1. CuO [P-1]: r2SCAN+U+rVV10 calculated density 6.63 g cm⁻³, energy relative to competing phases 47 meV/atom; vs experiment: CuO (C2/c): density 6.49 g/cm³
2. Mg3W4(OH)S8Cl5 [P3]: r2SCAN calculated density 4.69 g cm⁻³, cohesive energy 4.73 eV atom⁻¹
3. La9 Rh2 Te7 [#71]: r2SCAN+rVV10 calculated density 6.66 g cm⁻³, energy relative to competing phases 37 meV/atom, cohesive energy 5.30 eV atom⁻¹, DOS at the Fermi level 0.68 per eV per atom
4. Cu3TaTe4 [P3m1]: r2SCAN+rVV10 calculated density 7.74 g cm⁻³, energy relative to competing phases 199 meV/atom, cohesive energy 3.94 eV atom⁻¹, DOS at the Fermi level 0.48 per eV per atom
5. tetragonal germanium(IV) oxide: r2SCAN calculated density 6.22 g cm⁻³, energy relative to competing phases -472 meV/atom, cohesive energy 5.00 eV atom⁻¹; vs experiment: density 6.279 g/cm³ (rutile structure, 298 K), cohesive energy 4.9919 eV per atom (tetragonal, 0 K)
6. Cd16 Te1 [#143], spin polarization neglected: r2SCAN+rVV10 calculated density 7.90 g cm⁻³, cohesive energy 1.40 eV atom⁻¹, DOS at the Fermi level 0.227 per eV per atom
7. Be2PN3 [Cmc21]: r2SCAN calculated density 3.22 g cm⁻³, cohesive energy 5.38 eV atom⁻¹
8. Si1 Tc3 [#225]: r2SCAN calculated density 9.71 g cm⁻³, energy relative to competing phases 142 meV/atom, cohesive energy 6.03 eV atom⁻¹, DOS at the Fermi level 1.04 per eV per atom; vs experiment: Si1 Tc3 (phase not stated): density 9.822 g/cm³ (X-ray)
9. K1 Sb2 Sn2 [#12]: r2SCAN+rVV10 calculated density 5.18 g cm⁻³, cohesive energy 2.95 eV atom⁻¹, DOS at the Fermi level 0.351 per eV per atom
10. Ag1 La11 Nb4 O28 [#1]: HSE06 calculated density 6.25 g cm⁻³
11. ScCuGe [P-62m]: HSE06 calculated density 6.14 g cm⁻³, energy relative to competing phases -78 meV/atom
12. Ge1 Ir1 [#62]: r2SCAN calculated density 14.08 g cm⁻³, energy relative to competing phases -15 meV/atom, cohesive energy 5.84 eV atom⁻¹, DOS at the Fermi level 0.51 per eV per atom
13. Cs2La4IrSi11 [P-6m2]: r2SCAN calculated density 4.97 g cm⁻³, energy relative to competing phases 92 meV/atom, cohesive energy 4.74 eV atom⁻¹, DOS at the Fermi level 0.16 per eV per atom
14. C2 Nb3 O2 [#164]: r2SCAN calculated density 6.71 g cm⁻³, cohesive energy 7.10 eV atom⁻¹, DOS at the Fermi level 0.34 per eV per atom
15. Sr11Si4O19 [I-4m2]: r2SCAN calculated density 4.20 g cm⁻³, energy relative to competing phases 101 meV/atom, cohesive energy 5.86 eV atom⁻¹
16. Ac2 Mg1 N4 Si1 [#62]: r2SCAN+rVV10 calculated density 7.91 g cm⁻³, energy relative to competing phases 38 meV/atom, cohesive energy 5.62 eV atom⁻¹
17. V<sub>2</sub>O<sub>5</sub> (divanadium pentoxide) [#87]: r2SCAN+D4 calculated density 2.84 g cm⁻³; vs experiment: V2O5 (rhombic, Pmmn): density 3.357 g/cm³ (291 K)
18. Bi1 In1 Se3 [#160]: r2SCAN+rVV10 calculated density 6.33 g cm⁻³, cohesive energy 3.18 eV atom⁻¹
19. Al3 Cu1 La1 [#129]: r2SCAN calculated density 4.79 g cm⁻³, energy relative to competing phases 170 meV/atom, cohesive energy 4.06 eV atom⁻¹, DOS at the Fermi level 0.37 per eV per atom
20. Na3 Nb1 S4 [#114]: r2SCAN+rVV10 calculated density 2.68 g cm⁻³, energy relative to competing phases 18 meV/atom, cohesive energy 4.10 eV atom⁻¹
21. As3 Ge2 Li1 O12 [#167]: r2SCAN+rVV10 calculated density 4.23 g cm⁻³, energy relative to competing phases 44 meV/atom, cohesive energy 4.53 eV atom⁻¹
22. CoNi2Pd [P4/mmm]: r2SCAN calculated density 9.85 g cm⁻³, energy relative to competing phases 71 meV/atom, cohesive energy 4.48 eV atom⁻¹, DOS at the Fermi level 1.28 per eV per atom
23. LiCrVO4 [Imma]: r2SCAN+U calculated density 4.10 g cm⁻³, energy relative to competing phases 23 meV/atom
24. MnAl7Nb7WO32 [Pm]: r2SCAN calculated density 4.61 g cm⁻³, energy relative to competing phases 21 meV/atom, cohesive energy 6.56 eV atom⁻¹